DFT results

- NiAs-type TiS, (10$\bar{1}$0)-plane biaxial strain: -1.6%: r2SCAN meta-GGA (remark: doubtful: the average over energy may be far from the value at the Fermi level itself, and can even change the other way) density of states within about 0.2 eV of the Fermi level 0.619 states/eV per atom
- TaTiBa$_{2}$O$_{6}$ (P4/mmm), constrained to the Ba$_{2}$AlTaO$_{6}$ lattice: vdW-DF-cx density of states within about 0.2 eV of the Fermi level 0.203 states/eV per atom